DFT results

r2SCAN meta-GGA run on Ca3Ga4O9 (space group Cmm2) finished: electronic dielectric constant = 3.28, ionic part of the relative permittivity = 7.28, refraction index = 1.81, optical birefringence = 0.003, R (below Eg) = 0.083, electronic part of the polarisability (αel) = 22.0 Å³ per formula unit
r²SCAN+U run on hexagonal CsNiF3 finished: average second-order on-site IFC of Cs atoms = 32 N/m, average second-order on-site IFC of Ni atoms = 254 N/m, average second-order on-site IFC of F atoms = 96 N/m
r2SCAN meta-GGA run on BaFe2Al9 (space group P6/mmm) finished: relative change in cell parameter a (%) for a relative volume change of 1% = 0.32, percentage change in lattice constant c for a volume change of 1% = 0.37
r2SCAN meta-GGA run on SrMn2As2 (space group I4/mmm) finished: volume = 22 Å³/atom